## orthorhombic perovskite NdVO3
r2SCAN results
remark: 4f moments left out
net moment: 0.00 μB per atom

## Zr4AsTe5 (R-3m)
r2SCAN results
density: 6.32 g/cm³
energy above competing phases: 84 meV/atom
cohesive energy: 4.75 eV/atom
states at Fermi level: 0.45 per eV per atom

## Re3Co (P63/mmc), (30-31) surface
r2SCAN results
surface energy: 3.34 J/m²

## La3Pd4Zn4 (Immm)
RPBE results
adsorption energy of OH by RPBE: -1.48 eV
adsorption energy of Cl less that of OH by RPBE: -0.666 eV